Calculated properties

Compound, System, Method, Remark, Partial charge of the attacked aluminum from Bader analysis [e], Leaving O Bader charge [e], AIM charge on the sulfur atom from the reactant molecule [e], net atomic charge of the transferred H from Bader analysis [e]
Al2O3 glass, "reaction Al-O + H2S → Al-SH + H-O of one molecule with one Al-O bond, at one 1.88 Å bond picked for a low transition state and for a low product, with the attacked Al bonded to 5 O, and the leaving O to 3 Al at angles of 94° and 131° to the bond, with the molecule beside it, before it reacts", r2SCAN+rVV10, a learned potential made the glass; other bonds change too, 2.51, -1.67, -0.08, 0.00